compound & theory & result \\
\hline
Sb for Si in plane 1 (site 1, with 1 Ni and 3 Si as neighbours) at a contact of amorphous Ni0.50Si0.50 on Si, sample 4 & PET-MAD (a learned potential, unrelaxed) & ΔE$_{seg}$ (bulk reference) -0.532 eV \\
Se_Ge on the film side of the a-Ti$_{0.50}$(Si,Ge)0.50/Si$_{0.5}$Ge$_{0.5}$ contact (sample 1, site 3, neighbors: 3 Ti + 1 Ge + 2 Si) & r2SCAN (VASP, relaxed) & ΔE$_{seg}$ (bulk reference) -1.81 eV; electron SBH shift -0.0372 eV; ΔV on dopant incorporation 7.16 Å3 \\
C_Si at the a-Ti$_{0.33}$Si$_{0.67}$/Si contact (sample 3, plane 1, site 3, neighbours: 1 Ti, 4 Si) & r2SCAN (VASP, relaxed) & ΔE$_{seg}$ (bulk reference) 0.215 eV; electron SBH shift 0.0153 eV; ΔV on dopant incorporation -13.1 Å3 \\
Al(OH) + H$_{3}$Si–SiH$_{2}$Cl insertion reaction & CCSD(T) at the basis limit & activation barrier for insertion 98.55 kJ mol⁻¹; energy of reaction -65.67 kJ mol⁻¹; singlet–triplet separation of the inserting reagent 295.92 kJ mol⁻¹ \\
Si⁴⁺→O→Al hop of Se in Al-substituted a-SiO$_{2}$ (Al on Si⁴⁺ site, model B, across no. 2, θ(Si–O–Si) = 117°) & HSE06 (CP2K, on a learned potential's structure) & formation energy with respect to the atom in crystalline silicon -1.05 eV; energy change ΔE of the diffusion jump -0.923 eV \\
sample 24 of the contact of amorphous Ti$_{0.50}$Si$_{0.50}$ on silicon with Si replaced by In at plane 2, site 4 (4 Si neighbours) & r2SCAN (VASP, relaxed) & ΔE$_{seg}$ (bulk reference) -0.64 eV; electron SBH shift 0.399 eV; ΔV on dopant incorporation 6.66 Å3 \\
Na hopping along Si⁰-Si²⁺-O at a Si(001)/SiO2 interface, model A (entry 12: Si-Si 2.33 Å, Si-O-Si 138°) at +4.0% strain & PET-MAD (a learned potential) & energy change ΔE of the diffusion jump -1.89 eV; activation energy for migration 0.651 eV \\
Co Σ5(210) GB + B_i (site 1) + B_Co (tight site) & PET-OMATPES (a learned potential) & segregation energy per point defect -1.69 eV; grain boundary energy -2.42 J m-2; excess free volume 0.758 Å \\
a (21-30) grain boundary in Ru with S for its roomy atom & PET-MAD (a learned potential) & segregation energy per point defect -0.349 eV; grain boundary energy 1.32 J m-2; excess free volume 0.800 Å \\
oxygen adlayer on an Ag(111) slab strained by +5% & BEEF-vdW (Quantum ESPRESSO) & O adsorption energy at 1/4 ML coverage -0.348 eV; work function shift at 1/4 ML coverage 0.97 eV \\
a (10-12) grain boundary in Ru & LDA (CP2K, unrelaxed, minimal basis) & RA product 0.3685 fΩ m² \\
sample 5 of the contact of amorphous Ti$_{0.50}$Si$_{0.50}$ on silicon with Si replaced by B at plane 5, site 1 (4 Si neighbours) & r²SCAN & ΔV on dopant incorporation -11.2 Å3; energy retained once the dopant has been removed 0.00038 eV; absolute residual ΔV after dopant removal 0.21 Å3 \\